An O atom (bonded to 3 In and 1 Zn; 3.25 Å from the defect) at an O vacancy holding two H (charge +2; as one H on metal and a hydroxyl; the missing O was bonded to 3 In and 1 Ga; nearest metals Ga at 1.9 Å, In at 2.3 Å, In at 2.4 Å, In at 2.6 Å and In at 3.5 Å) in InGaZnO₄ (amorphous, low density, 5.53 g/cm³) was studied in r²SCAN (remark: such values missed their lab check; a learned potential made the glass; includes a lasting rearrangement of the glass), where its quadrupole coupling C_Q of ¹⁷O equals -1.64 MHz and its field-gradient asymmetry η equals 0.30.